Calculated properties

Calculations on Sr3CaHf4O12 (space group Pm) with r2SCAN+rVV10 yield a shear modulus of 98 GPa and a Young modulus of 246 GPa.
With r2SCAN+U, we obtain for Ba2NiWO6 (space group Fm-3m) a shear modulus of 77 GPa and a Young modulus of 196 GPa.
With r2SCAN meta-GGA, we obtain for SrPd2Tl2 (space group Pnma, No. 62) a shear modulus of 12 GPa and a Young modulus of 33 GPa.
Calculations on AlB2-type niobium diboride (space group P6/mmm, No. 191) with r2SCAN+rVV10 yield a calculated band gap of 0.00 eV. Experiment gives it a band gap of 0 eV (AlB2 type, a metal, no gap).
With r2SCAN meta-GGA, we obtain for the (10-11) facet of Ti2NbMo2 (space group R-3m, No. 166) a work function of 3.42 eV.
With RPBE, we obtain for the (010) facet of Pr2Rh5B4 (space group Fmmm, No. 69) a ΔE_ads of undissociated N2 at the RPBE level of -0.77 eV.
With r2SCAN meta-GGA, we obtain for Zr3Al (space group Pm-3m, No. 221) a lowest antisite pair formation energy of 1.53 eV.
With band alignment (HSE06, as a correction to r2SCAN+rVV10), we obtain for the (110) facet of Rb2CdSnTe4 (space group I-42m, No. 121) (remark: about 1.5 eV more on a face of like energy) a lower of the HER and OER driving forces at pH 7 for the most stable facet (HSE06) of -1.68 eV.
Calculations on CuMg8Al15O32 (space group R-3m) with PBE0 (remark: the magnetic order is undecided) yield a max. atomic moment of 1.10 Bohr magnetons and a spontaneous magnetization of 0.04 T.
Calculations on chalcopyrite lithium indium telluride with DD-r2SCANH with spin-orbit coupling yield a calculated band gap of 2.45 eV. In experiments on it, the band gap is 1.46 eV (chalcopyrite).
Calculations on the (130) facet of Nb3Ni3Ga2 (space group Cmcm, No. 63) (NM calculation) with r2SCAN meta-GGA yield a surface formation energy of 2.06 J/m2.
With r2SCAN+rVV10, we obtain for Rb2NaCeBr6 (space group Fm-3m) (remark: the magnetic order is undecided) a net spin moment of 0.10 μ_B/atom.
With r2SCAN+rVV10, we obtain for the (11-20) facet of ordered Hg0.2Cd0.8Se (space group P3m1, No. 156) a surface formation energy of 0.40 J/m2.
Calculations on Cu2ZnSiSe3S (space group Cm, No. 8) with r2SCAN meta-GGA yield an E_f of -0.53 eV atom⁻¹.
Calculations on the (21-30) facet of Mg2IrAl3 (space group P6_3/mmc, No. 194) with r2SCAN meta-GGA yield a work function of 3.91 eV.
Calculations on Li2GeOS2 (space group Cmc2_1, No. 36) with r2SCAN, with faces that a learned potential relaxed and DFT didn't yield a 5 nm particle formation energy from slabs optimized with a machine learning potential rather than DFT of -1.303 eV atom⁻¹.
Calculations on Sr3Ta6Si4O26 (space group P-62m) with r2SCAN meta-GGA yield a net spin moment of 0.00 μ_B/atom.
Calculations on Ho3CoO6 (space group Cmc2_1, No. 36) with r2SCAN+rVV10 yield a smallest separation ΔE_min to the next band for near-edge hole states of 0.00 eV, a hole effective mass in the lightest direction of 15.25 m₀, an abs(Ev↑ − Ev↓) of 0.62 eV and a splitting between the top two valence bands at the VBM of 0.01 eV.
With r2SCAN, against HSE06's band edges, we obtain for the point defect Cl(Se) in ZnAlAsSe (space group R3m, No. 160) a donor transition level below the conduction band minimum of 0.06 eV, an acceptor energy level EA measured from the top of the valence band of 2.36 eV and a distance of the deepest charge transition level from the closer band edge of 0.06 eV.
Calculations on Sr2SnSe4 (space group Ama2, No. 40) with r2SCAN+rVV10 yield a mean atomic volume of 30.1 Å³ per atom.
With HSE06 hybrid DFT, we obtain for AgZnGaSe3 (space group Cm, No. 8) a calculated band gap of 1.10 eV.
Calculations on the (110) facet of Ag8NiSn3Te4S8 (space group Cm, No. 8) with r2SCAN+rVV10 yield a surface formation energy of 0.48 J/m2.
With r2SCAN meta-GGA, we obtain for K2Zn2O3 (space group P21/c) a STH level depth of 0.80 eV and a hole self-trapping energy of 0.17 eV.
With r2SCAN meta-GGA, we obtain for a neutral Ca vacancy in PbSb2O6-type CaSb2O6 (space group P-31m) (Ca-rich) an energy of formation of 13.05 eV.
Calculations on the (20-21) facet of Zr3Cu4Ge2 (space group P-62m, No. 189) with r2SCAN meta-GGA yield a surface formation energy of 1.88 J/m2.
Calculations on the (101) facet of ordered CaHg0.5Zn0.5S2 (space group I-42m, No. 121) with r2SCAN meta-GGA yield a surface formation energy of 0.38 J/m2.
With an optimally tuned hybrid with spin-orbit coupling, we obtain for LAMOX (space group P1, No. 1) a calculated band gap of 4.71 eV.
With DFT (PBEsol), we obtain for the (20-25) facet of MnBe2Si (space group R3m, No. 160) a surface formation energy of 1.80 J/m2.
With r2SCAN+rVV10, we obtain for V3S4 (space group P63/m) (no spin) a calculated band gap of 0.00 eV.
With r2SCAN meta-GGA, we obtain for the (10-10) surface of ZrMn2 (space group P63/mmc) a H adsorption energy (r2SCAN) of -0.97 eV, a S adsorption energy (r2SCAN) of -3.38 eV and a difference in adsorption energies (H minus S) at the r²SCAN level of 2.41 eV.
Calculations on the (11-21) facet of NiPdSi (space group P-62m, No. 189) (NM calculation) with r2SCAN meta-GGA yield a surface formation energy of 1.72 J/m2.
Calculations on CuCd2GaS4 (space group Cm, No. 8) with derived from HSE06, and from the study of doping limits (r2SCAN, against HSE06's band edges) yield an energy span from the hole-doping limit to the electron-doping limit of 0.62 eV.